Computed values

LAK on r²SCAN geometries gives an O atom (neighbours Ga at 1.85 Å (which has 4 O), Ga at 2.12 Å (4 O), In at 2.17 Å (6 O), In at 2.30 Å (6 O); 2.81 Å from the defect) at an O vacancy holding one H (charge -1; as H on metal; the missing O was bonded to 2 Ga and 1 Zn; nearest metals Zn at 1.5 Å, Ga at 1.7 Å, Ga at 2.1 Å, In at 3.3 Å and In at 3.8 Å) in a-InGaZnO$_4$ (low density, 5.24 g/cc) (remark: such values missed their lab check; a learned potential made the glass; metals trap two of the electrons, and in HSE06 such forms are almost never as stable as charge +1) a ¹⁷O QCC (C_Q) of -1.85 MHz and an electric field gradient asymmetry parameter of 0.44.
DFT (r2SCAN) gives an O atom (bonded to 4 Zn; 2.86 Å from the defect) at interstitial H (charge -1; as H on metal; nearest metals Zn at 1.6 Å, Zn at 1.7 Å, Zn at 2.4 Å, Zn at 2.6 Å and Zn at 3.1 Å) in amorphous In-Zn oxide (In:Zn = 1:5) (remark: such values missed their lab check; a learned potential made the glass; usually not the lowest form at this charge) a ¹⁷O QCC (C_Q) of -2.61 MHz and an electric field gradient asymmetry parameter of 0.68.
LAK on r²SCAN geometries predicts that an O atom (bonded to 1 In, 2 Ga and 1 Zn; 2.47 Å from the defect) at an O vacancy (charge +2; the missing O was bonded to 3 Ga; nearest metals Ga at 1.8 Å, Ga at 2.1 Å, Ga at 2.3 Å, In at 2.8 Å and Ga at 3.3 Å) in In-Ga-Zn oxide (amorphous, 1:4:1 metal atomic ratio) (remark: such values missed their lab check; a learned potential made the glass; includes a lasting rearrangement of the glass) has a ¹⁷O QCC (C_Q) of 3.51 MHz.
HSE06 on r²SCAN geometries predicts that an O atom (bonded to 2 In and 1 Zn; 3.30 Å from the defect) at an O vacancy holding one H (charge -1; as H on metal; the missing O was bonded to 1 In, 1 Ga and 2 Zn; nearest metals Zn at 1.9 Å, Ga at 1.9 Å, Zn at 2.4 Å, In at 3.2 Å and Ga at 3.4 Å) in amorphous In-Ga-Zn oxide (In:Ga:Zn = 3:1:2) (remark: such values missed their lab check; a learned potential made the glass; it may ionize in a larger cell; metals trap two of the electrons, and in HSE06 such forms are almost never as stable as charge +1) has a ¹⁷O QCC (C_Q) of 5.01 MHz.
LAK on r²SCAN geometries gives an O atom (bonded to 2 In and 2 Zn at 2.13 to 2.25 Å) in In-Ga-Zn oxide (amorphous, 2:1:3 metal atomic ratio) (non-defective cell, melt-quench realization 2) (remark: such values missed their lab check; a learned potential made the glass) a ¹⁷O QCC (C_Q) of 2.85 MHz.
DFT (r2SCAN) predicts that an O atom (bonded to 1 Ga and 2 Zn; 3.69 Å from the defect) at interstitial H (charge +1; as a hydroxyl; nearest metals Ga at 2.5 Å, Zn at 2.6 Å, Zn at 2.6 Å, Ga at 2.7 Å and In at 2.7 Å) in In-Ga-Zn oxide (amorphous, 1:1:2 metal atomic ratio) (remark: such values missed their lab check; a learned potential made the glass; the sign means little, as η is near 1) has a ¹⁷O QCC (C_Q) of -4.28 MHz and an electric field gradient asymmetry parameter of 0.97.
DFT (r2SCAN) predicts that an O atom (bonded to 4 In; to 3 In without the defect; 3.96 Å from the defect) at an O vacancy (charge +2; the missing O was bonded to 2 In and 1 Zn; nearest metals Zn at 2.2 Å, In at 2.3 Å, In at 2.7 Å, Zn at 3.2 Å and In at 3.3 Å) in In-Ga-Zn oxide (amorphous, 5:1:3 metal atomic ratio) (remark: such values missed their lab check; a learned potential made the glass) has a ¹⁷O QCC (C_Q) of 1.90 MHz and an electric field gradient asymmetry parameter of 0.76.
LAK on r²SCAN geometries predicts that an O atom (neighbours Ga at 1.85 Å (which has 4 O), Ga at 1.90 Å (5 O), Ga at 1.99 Å (4 O); H at 2.21 Å; 2.22 Å from the defect) at interstitial H (charge -1; as H on metal; nearest metals Ga at 1.6 Å, Ga at 1.7 Å, Ga at 2.5 Å, Ga at 2.6 Å and Ga at 3.2 Å) in amorphous-phase Ga$_2$O$_3$ (remark: such values missed their lab check; a learned potential made the glass; usually not the lowest form at this charge) has a ¹⁷O QCC (C_Q) of 4.40 MHz and an electric field gradient asymmetry parameter of 0.52.
LAK on r²SCAN geometries predicts that an O atom (bonded to 4 In; 2.60 Å from the defect) at an O vacancy holding two H (charge 0; as two H on metals; the missing O was bonded to 4 In; nearest metals In at 1.8 Å, In at 2.4 Å, In at 2.5 Å, In at 3.1 Å and In at 3.7 Å) in amorphous In2O3 (remark: such values missed their lab check; a learned potential made the glass) has a ¹⁷O QCC (C_Q) of -1.94 MHz.
DFT (r2SCAN) predicts that an O atom (neighbours Ga at 1.85 Å (which has 4 O), Ga at 1.86 Å (4 O), In at 2.30 Å (6 O); 2.38 Å from the defect) at an O vacancy (charge 0; the missing O was bonded to 1 In and 3 Ga; nearest metals Ga at 1.4 Å, Ga at 1.5 Å, Ga at 2.4 Å, In at 2.4 Å and Ga at 3.2 Å) in In-Ga-Zn oxide (amorphous, 1:3:2 metal atomic ratio) (remark: such values missed their lab check; a learned potential made the glass) has a ¹⁷O QCC (C_Q) of 5.77 MHz and an electric field gradient asymmetry parameter of 0.45.
LAK on r²SCAN geometries predicts that an O atom (bonded to 2 Ga and 1 Zn at 1.85 to 1.99 Å) in In-Ga-Zn oxide (amorphous, 4:1:1 metal atomic ratio) (non-defective cell, melt-quench realization 1) (remark: such values missed their lab check; a learned potential made the glass) has a ¹⁷O QCC (C_Q) of 5.02 MHz.
DFT (r2SCAN) gives an O atom (bonded to 1 Ga and 2 Zn; 2.64 Å from the defect) at interstitial H (charge +1; as a hydroxyl; nearest metals Zn at 2.5 Å, Zn at 2.5 Å, In at 2.5 Å, Ga at 2.8 Å and Ga at 2.8 Å) in In-Ga-Zn oxide (amorphous, 4:2:3 metal atomic ratio) (remark: such values missed their lab check; a learned potential made the glass) a ¹⁷O QCC (C_Q) of 4.06 MHz and an electric field gradient asymmetry parameter of 0.52.
DFT (r2SCAN) predicts that an O atom (bonded to 1 Ga and 2 Zn; to 2 Ga and 1 Zn without the defect; 3.68 Å from the defect) at interstitial H (charge +1; as a hydroxyl; nearest metals Ga at 2.4 Å, Zn at 2.4 Å, Zn at 2.6 Å, Ga at 3.2 Å and Zn at 3.4 Å) in In-Ga-Zn oxide (amorphous, 1:3:6 metal atomic ratio) (remark: such values missed their lab check; a learned potential made the glass) has a ¹⁷O QCC (C_Q) of -2.92 MHz and an electric field gradient asymmetry parameter of 0.42.
HSE06 on r²SCAN geometries predicts that an O atom (bonded to 1 In, 1 Ga and 2 Zn; 3.40 Å from the defect) at an O vacancy (charge 0; the missing O was bonded to 1 In, 1 Ga and 1 Zn; nearest metals Zn at 1.5 Å, Ga at 1.7 Å, In at 2.1 Å, Ga at 2.9 Å and Zn at 3.5 Å) in In-Ga-Zn oxide (amorphous, 2:1:1 metal atomic ratio) (remark: such values missed their lab check; a learned potential made the glass) has a ¹⁷O QCC (C_Q) of -2.34 MHz.
LAK on r²SCAN geometries predicts that an O atom (bonded to 1 Ga and 2 Zn; 4.00 Å from the defect) at interstitial H (charge +1; as a hydroxyl; nearest metals Zn at 2.4 Å, Zn at 2.6 Å, Zn at 2.6 Å, Zn at 3.0 Å and Ga at 3.0 Å) in amorphous gallium zinc oxide with an atomic Ga:Zn ratio of 1:5 (remark: such values missed their lab check; a learned potential made the glass) has a ¹⁷O QCC (C_Q) of 3.45 MHz.
DFT (r2SCAN) gives an O atom (of a hydroxyl; neighbours Ga at 2.00 Å (which has 4 O), In at 2.28 Å (5 O), Zn at 2.37 Å (5 O); H at 0.974 Å; 0.97 Å from the defect) at interstitial H (charge +1; as a hydroxyl; nearest metals Ga at 2.4 Å, Zn at 2.8 Å, In at 2.8 Å, In at 3.4 Å and In at 3.5 Å) in In-Ga-Zn oxide (amorphous, 2:3:1 metal atomic ratio) (remark: such values missed their lab check; a learned potential made the glass; the sign means little, as η is near 1) a ¹⁷O QCC (C_Q) of -5.91 MHz and an electric field gradient asymmetry parameter of 0.89.
HSE06 on r²SCAN geometries predicts that an O atom (bonded to 2 In and 1 Ga at 1.87 to 2.41 Å) in In-Ga-Zn oxide (amorphous, 3:1:1 metal atomic ratio) (non-defective cell, melt-quench realization 3) (remark: such values missed their lab check; a learned potential made the glass) has a ¹⁷O QCC (C_Q) of 4.26 MHz.
LAK on r²SCAN geometries predicts that an O atom (bonded to 2 In, 1 Ga and 1 Zn; to 1 In, 1 Ga and 1 Zn without the defect; 3.67 Å from the defect) at interstitial H (charge -1; as a hydroxyl; nearest metals Ga at 2.4 Å, In at 2.8 Å, In at 2.9 Å, In at 3.1 Å and Ga at 3.1 Å) in amorphous In-Ga-Zn oxide (In:Ga:Zn = 3:2:1) (remark: such values missed their lab check; a learned potential made the glass; metals trap two of the electrons, and in HSE06 such forms are almost never as stable as charge +1; includes a lasting rearrangement of the glass) has a ¹⁷O QCC (C_Q) of 2.35 MHz.
r²SCAN with semicore states gives an O atom (bonded to 2 Ga and 1 Zn at 1.84 to 2.02 Å) in In-Ga-Zn oxide (amorphous, 2:2:1 metal atomic ratio) (non-defective cell, melt-quench realization 3) (remark: such values missed their lab check; a learned potential made the glass) a ¹⁷O QCC (C_Q) of 5.28 MHz.
DFT (r2SCAN) predicts that an O atom (bonded to 4 Zn; 3.97 Å from the defect) at interstitial H (charge +1; as a hydroxyl; nearest metals Zn at 2.2 Å, Zn at 2.3 Å, In at 2.7 Å, In at 2.8 Å and Zn at 2.9 Å) in amorphous indium zinc oxide with an atomic In:Zn ratio of 1:3 (remark: such values missed their lab check; a learned potential made the glass) has a ¹⁷O QCC (C_Q) of 1.68 MHz and an electric field gradient asymmetry parameter of 0.48.
HSE06 on r²SCAN geometries gives an O atom (bonded to 2 In and 1 Ga; to 3 In and 1 Ga without the defect; 2.84 Å from the defect) at an O vacancy holding one H (charge +1; as H on metal; the missing O was bonded to 1 In, 1 Ga and 1 Zn; nearest metals Ga at 1.8 Å, Zn at 1.9 Å, In at 2.2 Å, In at 3.5 Å and Ga at 3.5 Å) in In-Ga-Zn oxide (amorphous, 2:1:2 metal atomic ratio) (remark: such values missed their lab check; a learned potential made the glass) a ¹⁷O QCC (C_Q) of 3.48 MHz.